Simulation summary

Compound	Space group	Case	Functional	Remark	Result
Ca1 Cd1 S4 Zn2	Amm2	-	vdW-DF2	-	theoretical direct band gap 1.279 eV
ZrMgSi	P-6m2	-	HISS	-	lowest optical phonon frequency at Γ (imaginary shown as negative) 72.98 cm^-1
Ge2 P3 Sb1 Zn2	C2	-3.6% uniaxial strain along [010], other dimensions held	r²SCAN	without LO-TO splitting	ω_max(Γ) 388 cm^-1
In1 Nb5	P4/mmm	+2.4% biaxial strain in the (001) plane	r²SCAN	without LO-TO splitting	ω_max(Γ) 223 cm^-1
Au1 Ga1 Ni1 Sr1	R3m	-	AM05	-	mean atomic volume 21 A^3/atom
Al9 Cu1 Ti2	P-3m1	-	EAM (force field)	-	stiffness matrix element C44 26.09 GPa; Poisson's ratio (Hill) 0.319; isotropic aggregate V_P 5.700 km/s; polycrystalline shear wave velocity 2.938 km/s; elastic-constant Debye temperature T_D 384.7 K
Si1 Sr1 Zn1	P63/mmc	-	PBEsol	-	lowest optical phonon frequency at Γ (imaginary shown as negative) 88.58 cm^-1
Ir1 Ti1	Cmmm	-	HSE06	-	density of states N(E) averaged over approximately E_F ± 0.4 eV 0.340 states/eV per atom